First-principles data

We ran HSE on Cs₂RbLuCl₆ (space group Fm3̄m) and found that its calculated band gap is 6.46 eV.
We ran r²SCAN on LaCo₂As₂ (space group P4/nmm) and found that its L* value is 71, its colour parameter a* is 4, its CIE b* is 4 and its C*ab is 6.
We ran r2SCAN+U on CoAlW₂O₈ (space group P1̄) and found that its formation energy from the elements is -2.26 eV/atom.
We ran HSE on Ca₂HgOsO₆ (space group R3) and found that its size of the largest magnetic moment inside any osmium atomic sphere is 0.81 Bohr magnetons and its size of the largest magnetic moment inside any oxygen atomic sphere is 0.20 Bohr magnetons.
When Ir₄Al (space group I4/m) is calculated with r²SCAN, the Re(ε) at 633 nm is -4.6 and the imaginary part of the dielectric constant at a wavelength of 633 nm is 44.
We ran r2SCAN+rVV10 on Rb₃CeAc₂S₆ (space group C2/m) and found that its spacing between the uppermost valence band and the next one of like spin is 2.03 eV and its ΔE to VB top of opposite spin is 2.01 eV.
When Sc₄Zr (space group I4/m) is calculated with r²SCAN, the average Zr spin magnetic moment within the atomic sphere is 0.31 Bohr magnetons.
We ran r²SCAN on HfZr₂NiAu₂Al₃ (space group Amm2) and found that its volume-normalised absorption cross-section of a small spherical particle in water over 400–700 nm is 14 μm²/μm³ and its volume-normalised absorption cross-section of a small spherical particle in water over 700–1350 nm is 4.8 μm²/μm³.
We ran r²SCAN on CaLaPd4Al2 (space group P-6m2) and found that its ε2^inter(0.5 eV) is 96, its ε2^inter(0.75 eV) is 48, its ε2^inter(1 eV) is 22, its ε2^inter(1.25 eV) is 12, its ε2^inter(1.5 eV) is 9.0 and its ε2^inter(2 eV) is 7.6.
When Ca₂NiRh₄Sb₃ (space group P4̄m2) is calculated with r²SCAN, the occupation n_3d per Ni atom is 8.8, the occupied Ni 3d band center relative to the Fermi level is -1.76 eV, the occupation n_4d per Rh atom is 8.6, the occupied Rh 4d band center relative to the Fermi level is -2.71 eV, the occupation n_5s per Sb atom is 1.6 and the occupied Sb 5s band center relative to the Fermi level is -10.39 eV.
When Sr4Ca3Sn3N2 (space group Cmmm) is calculated with r²SCAN, the Sr 4d PDOS at EF (states/eV/Sr atom) is 0.057, the Ca 3d PDOS at EF (states/eV/Ca atom) is 0.021, the Sn 5s PDOS at EF (states/eV/Sn atom) is 0.016, the Sn 5p PDOS at EF (states/eV/Sn atom) is 0.13 and the N 2p PDOS at EF (states/eV/N atom) is 0.024.
When C₁₁H₁₁NO₃ (space group P1̄) is calculated with r2SCAN+rVV10, the elastic tensor component C24 is -3.8 GPa, the elastic tensor component C25 is -0.7 GPa, the elastic tensor component C26 is 4.0 GPa, the elastic tensor component C34 is -6.1 GPa, the elastic tensor component C35 is 1.8 GPa and the elastic tensor component C36 is -3.0 GPa.
We ran r²SCAN on Sc₂MnGeSi (space group C2/m) and found that its elastic tensor component C11 is 170 GPa, its elastic tensor component C12 is 56.1 GPa, its elastic tensor component C13 is 48.2 GPa, its elastic tensor component C22 is 191 GPa, its elastic tensor component C23 is 55.2 GPa and its elastic tensor component C33 is 201 GPa.
When Sr₃MnO₅ (space group I4/mcm) is calculated with HSE, the size of the largest magnetic moment inside any manganese atomic sphere is 2.32 Bohr magnetons.
When CsAgOsCl₆ (space group C2) is calculated with r2SCAN+rVV10, the magnitude of ms(Os) with SOC is 1.06 Bohr magnetons.
We ran r²SCAN on Ag₂In₂SiS₆ (space group Cc) and found that its electron density-of-states effective mass is 0.25 m_0, its conduction-band effective DOS at 300 K is 3.1e+18 per cm³, its gap to the next-higher conduction band is 0.90 eV, its hole effective mass mp* is 1.5 m_0, its mh* (DOS) is 1.4 m_0 and its effective density of states for holes at T = 300 K is 4.1e+19 per cm³.
We ran r2SCAN+U on NiMoO₄·H₂O (space group C2/c) and found that its electron density-of-states effective mass is 3.9 m_0, its conduction-band effective DOS at 300 K is 2e+20 per cm³, its energy offset of the next same-spin conduction band is 0.41 eV, its hole effective mass mp* is 2.7 m_0, its mh* (DOS) is 4.3 m_0 and its effective density of states for holes at T = 300 K is 2.2e+20 per cm³.
We ran r2SCAN+rVV10 on Ba3Pd2Sb4 (space group C2/m) and found that its average volume per atom is 31.2 A^3/atom.
When Rb₂PbPuO₆ (space group R3̄m) is calculated with r²SCAN, the average volume per atom is 16.2 A^3/atom.
When FeSeBr₇ (space group Pc) is calculated with r2SCAN+U+rVV10, the shear modulus of elasticity is 4.3 GPa, the Young's modulus of elasticity is 11.4 GPa, the Poisson's ratio is 0.33, the crystal density is 3.82 g/cc, the K is 10.9 GPa and the A^U is 1.7.
When LaNiRhGaP (space group P4/nmm) is calculated with r²SCAN, the modulus of the nickel nuclear quadrupole coupling e²Qq/h is 1.71 MHz, the highest Ni NQR frequency is 0.855 MHz, the principal EFG component Vzz at the Rh site is -3.13 ×10²¹ V/m², the asymmetry parameter of the electric field gradient at Rh is 0.00, the principal EFG component Vzz at the Ga site is -3.88 ×10²¹ V/m² and the asymmetry parameter of the electric field gradient at Ga is 0.00.
We ran r²SCAN on Sr₂Au₂In (space group P4/mbm) and found that its occupation n_5d per Au atom is 9.8, its occupied Au 5d band center relative to the Fermi level is -4.67 eV, its occupation n_5s per In atom is 1.7, its occupied In 5s band center relative to the Fermi level is -5.06 eV, its occupation n_5p per In atom is 2.7 and its occupied In 5p band center relative to the Fermi level is -1.66 eV.
We ran r²SCAN on C₂₈H₂₄HgN₂O₂S₂ (space group P1̄) and found that its non-SOC r2SCAN band gap is 3.18 eV.
When Pd₂Pt₄Au (space group C2/m) is calculated with r²SCAN, the bulk modulus is 227 GPa.
We ran r²SCAN on AgCrZrS₄ (space group Cm) and found that its E_above_hull is 32 meV per atom, its cohesive energy of the solid is 4.57 eV/atom and its crystal density is 4.42 g/cc.
When Pb₂V₅O₁₂ (space group P2/c) is calculated with r2SCAN+U, the magnitude of ms(V) with SOC is 0.71 Bohr magnetons.
When Ga₃Sn₅ (space group Cmmm) is calculated with r²SCAN, the average volume per atom is 24.2 A^3/atom.
When SrMg₂Au₂ (space group I4/mmm) is calculated with r²SCAN, the mean Bader basin volume V_Bader of Sr is 20.1 Å^3, the mean Bader basin volume V_Bader of Mg is 7.7 Å^3 and the mean Bader basin volume V_Bader of Au is 41.4 Å^3.
When Ca₄AgAl (space group P4/mmm) is calculated with r²SCAN, the average Bader charge of Ca is 1.14 e, the average Bader charge of Ag is -2.43 e and the average Bader charge of Al is -2.15 e.
We ran r2SCAN+rVV10 on CsNbS₆ (space group Cc) and found that its formation energy from the elements is -0.85 eV/atom.
We ran r2SCAN+rVV10 on Cu₂C₄N₂H₄SI₂ (space group P1̄) and found that its electron density-of-states effective mass is 4.0 m_0, its conduction-band effective DOS at 300 K is 2e+20 per cm³, its gap to the next-higher conduction band is 0.39 eV, its hole effective mass mp* is 3.1 m_0, its mh* (DOS) is 5.0 m_0 and its effective density of states for holes at T = 300 K is 2.8e+20 per cm³.
When KGe₂Se₄ (space group Cm) is calculated with r2SCAN+rVV10, the E(VB) − E(VB−1) is 0.13 eV.